First-principles data

Compound	System	Theory	Remark	Result
a-InGaZnO (In:Ga:Zn = 3:1:2)	Zn atom (bonded to 4 O; 3.68 Å from the defect) at interstitial H (charge -1; as H on metal; nearest metals Zn at 1.7 Å, Zn at 1.7 Å, In at 3.0 Å, In at 3.2 Å and Ga at 3.3 Å)	LAK on r2SCAN geometries	such values missed their lab check; a learned potential made the glass; the structure isn't a minimum in HSE06; usually not the lowest form at this charge; includes a lasting rearrangement of the glass	C_Q(⁶⁷Zn) -13.7 MHz
amorphous InGaZnO4 (cooled at 270 K/ps)	Zn atom (bonded to 4 O; 3.57 Å from the defect) at an O vacancy holding one H (charge +1; as H on metal; the missing O was bonded to 1 In, 1 Ga and 1 Zn; nearest metals Ga at 2.0 Å, In at 2.1 Å, Zn at 2.7 Å, In at 3.1 Å and Ga at 3.4 Å)	LAK on r2SCAN geometries	such values missed their lab check; a learned potential made the glass; the sign means little, as η is near 1	C_Q(⁶⁷Zn) 18.6 MHz
a-InGaZnO (In:Ga:Zn = 5:1:6)	Zn atom (bonded to 5 O; 3.35 Å from the defect) at interstitial H (charge -1; as H on metal; nearest metals In at 1.9 Å, Zn at 1.9 Å, Zn at 3.0 Å, In at 3.1 Å and In at 3.3 Å)	r2SCAN	such values missed their lab check; a learned potential made the glass; usually not the lowest form at this charge; the sign means little, as η is near 1	C_Q(⁶⁷Zn) -16.2 MHz; EFG tensor asymmetry 0.97
a-InGaZnO (In:Ga:Zn = 3:1:1)	Zn atom (neighbours O at 1.93, 1.96, 2.00 and 2.09 Å; nearest metal In at 2.90 Å; 2.22 Å from the defect) at an O vacancy (charge +2; the missing O was bonded to 2 In and 2 Zn; nearest metals Zn at 2.2 Å, Zn at 2.7 Å, In at 2.9 Å, Ga at 3.1 Å and Ga at 3.1 Å)	r2SCAN	such values missed their lab check; a learned potential made the glass	C_Q(⁶⁷Zn) 51.6 MHz; EFG tensor asymmetry 0.26
a-InGaZnO (In:Ga:Zn = 1:3:2)	Zn atom (bonded to 5 O at 1.97 to 2.21 Å), pristine structure from quench run 7	r2SCAN with semicore states	such values missed their lab check; a learned potential made the glass	C_Q(⁶⁷Zn) 25.6 MHz
indium zinc oxide (amorphous, 1 In per 5 Zn)	Zn atom (bonded to 5 O; to 4 O without the defect; 2.44 Å from the defect) at interstitial H (charge +1; as a hydroxyl; nearest metals Zn at 2.4 Å, Zn at 2.4 Å, Zn at 2.4 Å, Zn at 2.5 Å and Zn at 2.5 Å)	HSE06 on r2SCAN geometries	such values missed their lab check; a learned potential made the glass	C_Q(⁶⁷Zn) 20.4 MHz
a-InGaZnO (In:Ga:Zn = 4:1:1)	Zn atom (bonded to 5 O; 2.52 Å from the defect) at an O vacancy (charge 0; the missing O was bonded to 2 In, 1 Ga and 1 Zn; nearest metals Ga at 1.3 Å, In at 2.0 Å, In at 2.4 Å, Zn at 2.5 Å and In at 3.5 Å)	HSE06 on r2SCAN geometries	such values missed their lab check; a learned potential made the glass	C_Q(⁶⁷Zn) -33.0 MHz
amorphous In-Zn oxide (In:Zn = 2:1)	Zn atom (bonded to 4 O at 1.95 to 2.01 Å), defect-free, quenched sample 1	HSE06 on r2SCAN geometries	such values missed their lab check; a learned potential made the glass	C_Q(⁶⁷Zn) 14.4 MHz
amorphous Ga-Zn oxide (Ga:Zn = 1:2)	Zn atom (bonded to 5 O; 2.32 Å from the defect) at interstitial H (charge +1; as a hydroxyl; nearest metals Zn at 2.3 Å, Zn at 2.4 Å, Ga at 2.5 Å, Zn at 2.5 Å and Zn at 2.6 Å)	HSE06 on r2SCAN geometries	such values missed their lab check; a learned potential made the glass	C_Q(⁶⁷Zn) -15.5 MHz
amorphous In-Ga-Zn oxide (In:Ga:Zn = 4:2:3)	Zn atom (bonded to 4 O; 3.46 Å from the defect) at an O vacancy (charge 0; the missing O was bonded to 2 In, 1 Ga and 1 Zn; nearest metals In at 1.7 Å, Zn at 1.9 Å, In at 2.5 Å, Ga at 2.6 Å and Zn at 3.5 Å)	LAK on r2SCAN geometries	such values missed their lab check; a learned potential made the glass; it may ionize in a larger cell	C_Q(⁶⁷Zn) 33.9 MHz
a-InGaZnO (In:Ga:Zn = 2:1:2)	Zn atom (bonded to 4 O; 3.60 Å from the defect) at interstitial H (charge +1; as a hydroxyl; nearest metals In at 2.5 Å, Zn at 2.7 Å, In at 2.8 Å, Ga at 2.9 Å and In at 3.1 Å)	HSE06 on r2SCAN geometries	such values missed their lab check; a learned potential made the glass	C_Q(⁶⁷Zn) 16.9 MHz
gallium zinc oxide (amorphous, 2 Ga per 1 Zn)	Zn atom (neighbours O at 1.91, 1.93, 2.06 and 2.11 Å; nearest metal Zn at 2.74 Å; 3.86 Å from the defect) at an O vacancy (charge +2; the missing O was bonded to 1 Ga and 2 Zn; nearest metals Ga at 1.9 Å, Zn at 2.9 Å, Ga at 2.9 Å, Zn at 3.0 Å and Zn at 3.1 Å)	HSE06 on r2SCAN geometries	such values missed their lab check; a learned potential made the glass	C_Q(⁶⁷Zn) -25.3 MHz; EFG tensor asymmetry 0.41